## amorphous Zr2Al2O7, reaction Al-O + HCl → Al-Cl + H-O of one molecule with one Al-O bond, at one 1.83 Å bond picked for a low product, with the attacked Al bonded to 5 O, and the leaving O to 2 Al and 1 Zr at angles of 111° and 127° to the bond
PBE0-D3(BJ) on r2SCAN+rVV10 geometries results
remark: a learned potential made the glass; the molecule splits at another bond first; the attacked bond doesn't fully break
calculated Γ-point electronic gap of the cell in the reaction's final state: 5.70 eV

## CH2CNH adsorbed on the Al/Cu-terminated (001) surface of η2-CuAl, indexed with b < c < a
detailed balance with unit sticking on RPBE//rev-vdW-DF2 results
remark: the same calculation in rev-vdW-DF2 missed its lab check on binding energies
log10(k_des/s⁻¹) at 200 °C: -1.9
log10(k_des/s⁻¹) at 300 °C: 1.6
log10(k_des/s⁻¹) at 400 °C: 4.1

## β-Ga2O3, P(i), defect charge +5, concentration 1e20 cm⁻³, carrier-phonon scattering not included
PBEsol (partly with r2SCAN force constants) + T-matrix and Boltzmann transport results
remark: the same calculation in r2SCAN missed its lab check on dopants that give free carriers; the defect's scattering is probably a little low; rough, as a distortion around the defect is nearly unstable
average rate of phonon scattering by defects at 1.5 THz from bond-stiffness changes alone: 120 ns⁻¹
average rate of phonon scattering by defects at 2 THz from bond-stiffness changes alone: 180 ns⁻¹
average rate of phonon scattering by defects at 3 THz from bond-stiffness changes alone: 340 ns⁻¹
average rate of phonon scattering by defects at 4 THz from bond-stiffness changes alone: 250 ns⁻¹
average rate of phonon scattering by defects at 6 THz from bond-stiffness changes alone: 270 ns⁻¹

## the reaction MoO2(acac)2* → MoO2(acac)* + acac* on Mo(321) precovered with 7.8 O per nm², 1.67 nm² cell, acac: acetylacetonate
RPBE//rev-vdW-DF2 results
remark: DFT didn't follow the whole path
forward activation barrier from the adsorbed reactant: 1.22 eV
E_TS − E(gas-phase reactant): 0.39 eV